Computed values

rhombohedral NaAsCO (space group R3m) | DFT-PBEsol | CBM effective mass 0.64 m_e